We ran HSE06 ΔSCF on r²SCAN+rVV10 geometries on a surface Zn atom (bonded to O and 2 F, and to Cl of the adsorbate; 0.1 Å below the adsorbate-free surface's top heavy atom) beside reacted TaCl5 (split into Cl4Ta (on F, O and Zn) and Cl (on Zn)) on fluorinated wurtzite ZnO(10-10), with 11.9 F per nm² (coverage 0.75 per nm²) (remark: its lab check passed, but had no case like this; the surface is metastable, as it has a lower form; its calibration, in a metal, may not carry over; other products may be lower) and found that its Zn 2p3/2 binding energy (referenced to the vacuum level of the adsorbate-free surface, calibrated to one measured line) is 1029.35 eV.